DFT results

We ran r2SCAN on a neutral lanthanum-site vacancy (V_La) (12-fold site) in In₃Zn₂La₂ (No. 11) (28 atoms/cell) and found that its electronic density of states near the Fermi level (within about 0.4 eV) is 0.556 states/eV per atom.
When Pd3Pt9Al4 (Amm2) is calculated with r2SCAN, the electronic density of states near the Fermi level (within about 0.4 eV) is 0.540 states/eV per atom.
When Ga2Al2N3As (P1) is calculated with SCAN+rVV10, the electronic density of states near the Fermi level (within about 0.4 eV) is 0.043 states/eV per atom.
When ruthenium replacing rhodium (Ru_Rh) in Al₄Co₃Rh (No. 123) (1 out of 4) is calculated with LAK, the electronic density of states near the Fermi level (within about 0.4 eV) is 0.336 states/eV per atom.
When nickel replacing cobalt (Ni_Co) (next to 11 Co and 1 Cr) in Co₈Cr (No. 139) (1 out of 24) is calculated with PBEsol (remark: doubtful), the electronic density of states near the Fermi level (within about 0.4 eV) is 1.254 states/eV per atom, the spin polarization ratio near the Fermi energy is -45.00 %, the total spin magnetic moment of the cell is 25.36 μB and the maximum local spin moment is 1.613 μB.
We ran SCAN+rVV10 on a neutral Ru vacancy in CaRu2Zn2B (P4/mmm) (24-atom cell) and found that its electronic density of states near the Fermi level (within about 0.4 eV) is 0.577 states/eV per atom.
We ran BEEF-vdW on CuCo₃TaTi (No. 160) and found that its electronic density of states near the Fermi level (within about 0.4 eV) is 1.363 states/eV per atom.
We ran vdW-DF3-opt1 on bromine replacing selenium (Br_Se) (next to 3 Ta) in TaZrSe₄ (No. 164) (1 out of 16) and found that its electronic density of states near the Fermi level (within about 0.4 eV) is 0.373 states/eV per atom.